According to r2SCAN+rVV10, CdCsLuSe3 (Cmcm, orthorhombic) has a shear modulus of 19 GPa and a Young's modulus of 47 GPa.